Simulation summary

Task: estimate the PBEsol result for antimony at the sulfur position (site 4 of 5) in Cd2S5Se2Zn5 [R3m] (1 out of 15) (remark: doubtful: the moment doesn't fit the electron count, so bands are partly filled on this k-mesh).
Answer: net spin magnetisation per cell 0.750 Bohr magnetons and largest atomic spin magnetic moment 0.172 Bohr magnetons

Q: What does r2SCAN+SOC give for a MoPdTa2(110) slab [P4/mmm] (t_film = 6.9 Å)?
A: The electron work function is 4.64 eV.

Task: estimate the SevenNet-l3i5+D3(BJ) (machine-learned potential) result for FLaO3Se [P21/m].
Answer: formation energy from the elements -2.43 eV/atom

Q: What does WC give for niobium at the silicon position (site 2 of 2) in alpha-N4Si3 (1 out of 24) (remark: doubtful: differences from other cells or methods may come from unequal k-meshes, smearings or other settings)?
A: The largest atomic spin magnetic moment is 0.674 Bohr magnetons.

Task: estimate the MACE-MPA-0 (machine-learned potential) result for the (010) surface of orthorhombic Cu2GeSe3 [Imm2] (5.8 Å film).
Answer: E_surf 0.27 J/m²

Q: What does MGGAC give for NbFe4Pt5 [P4/mmm]?
A: The average DOS within approximately ±0.2 eV of the Fermi level is 0.656 states/eV per atom, the spin polarisation of the electronic states near the Fermi level is -40.36 % and the largest atomic spin magnetic moment is 3.313 Bohr magnetons.

Q: What does HSE06 give for Cd3HgMg2O6 [P1] (remark: doubtful: it includes the strain energy of another functional's geometry)?
A: The Hg2MgO3–Cd2MgO3 mixing energy (Cmc21 endmembers as reference) is -1.316 meV per atom.

Task: estimate the HLE17 result for ordered Na2Cd0.5Hg0.5SnSe4 [P-42m].
Answer: electron effective mass 0.29 m₀

Q: What does BLYP give for Sr2Pt4CuAl3 [P-4m2]?
A: The average DOS within approximately ±0.4 eV of the Fermi level is 0.441 states/eV per atom.

Task: estimate the MACE-MPA-0 (machine-learned potential) result for Cl4LuO4Yb3 [Pm] (remark: doubtful: it includes the strain energy of another functional's geometry).
Answer: YbOCl–LuOCl mixing energy (R-3m endmembers as reference) -11.92 meV per atom

Q: What does HSE06 give for aluminum at the indium position (site 3 of 3) in ordered Sc0.375In0.375Ga0.25N [Pm] (1 out of 6) (remark: doubtful: it includes the strain energy of another functional's geometry)?
A: The ΔE_sub is -2.89 eV.

Task: estimate the TM result for Ag3AlCa2Sn4 [C222].
Answer: average DOS within approximately ±0.4 eV of the Fermi level 0.227 states/eV per atom

Q: What does PET-MAD-S 1.6 (machine-learned potential) give for GaSb2Zr6 [P-62m]?
A: The formation energy from the elements is -0.72 eV/atom.

Q: What does HSE06 give for AuCu2La [Cmcm]?
A: The formation energy from the elements is -0.34 eV/atom.

Task: estimate the PET-MAD-S 1.6 (machine-learned potential) result for the neutral tin vacancy in ordered AgSn0.5Ge0.5Te2 [Fmm2] (32-site supercell, all Δμ = 0 relative to the elemental phases).
Answer: E_f 0.94 eV

Task: estimate the HSE06 result for AuPt3Sb8 [R-3].
Answer: computed band-gap energy 0.00 eV

Q: What does r2SCANh give for AgCuNb2O6 [P21] (remark: doubtful: it includes the strain energy of another functional's geometry)?
A: The CuNbO3–AgNbO3 mixing energy (P21/c endmembers as reference) is 24.36 meV per atom.

Task: estimate the MACE-MPA-0 (machine-learned potential) result for Al3AsPSb [C2221].
Answer: K0 75 GPa

Task: estimate the HSE06 result for a BiSn2Zn(11-20) slab [R3m] (t_film = 6.5 Å) (remark: doubtful).
Answer: average DOS within approximately ±0.2 eV of the Fermi level 0.231 states/eV per atom

Q: What does r2SCAN give for cadmium at the indium position in Cu5In [P-62m] (1 out of 6)?
A: The average DOS within approximately ±0.4 eV of the Fermi level is 0.256 states/eV per atom.

Task: estimate the PBEsol result for a MgNiP(100) slab [P4/nmm] (t_film = 9.4 Å).
Answer: computed band-gap energy 0.00 eV

Task: estimate the r2SCAN result for Ba4O12Pb3Sc [Im-3m].
Answer: lattice constant a 8.529 Å

Task: estimate the MACE-MPA-0 (machine-learned potential) result for copper at the zinc position in La5SnZn2 [I4/mcm] (1 out of 8).
Answer: ΔE_sub 0.33 eV

Q: What does BEEF-vdW give for tantalum at the strontium position in Ga2SrYZn2 [C2/m] (1 out of 4) (remark: doubtful: it includes the strain energy of another functional's geometry)?
A: The ΔE_sub is 3.26 eV.

Task: estimate the r2SCAN result for gallium at the aluminum position in Al2C3N3Ti8 [P-3m1] (12.5% Ga substitution).
Answer: lattice constant a 3.033 Å, lattice constant c 23.38 Å, doped-site bond distance d_avg, averaged over the 12 nearest neighbours 2.938 Å and ΔV/V (per-atom volumes) -0.112 %

Q: What does optB88-vdW give for As substituting for Si (next to 3 Ge and 1 Si) in Ge3Si [C2] (1 in 6)?
A: The computed largest energy gap near the Fermi level is 0.448 eV and the computed gap between the highest occupied and lowest unoccupied levels is 0.000 eV.

Q: What does HSE06 give for a BaCoNiP2(100) slab [I-4m2] (t_film = 5.7 Å)?
A: The electron work function is 3.61 eV.

Task: estimate the r2SCAN+SOC result for ordered Cd0.2Zn0.8Se0.2Te0.8 [R3m] (remark: doubtful: it includes the strain energy of another functional's geometry).
Answer: formation energy from the elements -0.58 eV/atom

Q: What does PBEsol give for an AsPdSr(11-20) slab [P63/mmc] (t_film = 8.5 Å)?
A: The mean nearest-neighbour (NN) spacing is 2.651 Å, the height difference between the highest and lowest nuclei in the film is 6.549 Å and the separation of the closest pair of atoms is 2.399 Å.

Q: What does GAM give for CrCs4Te4 [I-42m]?
A: The computed band-gap energy is 0.31 eV.

Task: estimate the PBEsol result for zinc at the cadmium position in AgCdCsTe2 [I-4m2] (1 out of 5).
Answer: ΔE_sub 0.11 eV

Task: estimate the r2SCAN result for Ge3Se2Te [P21/m] (remark: doubtful: it includes the strain energy of another functional's geometry).
Answer: formation energy from the elements -0.06 eV/atom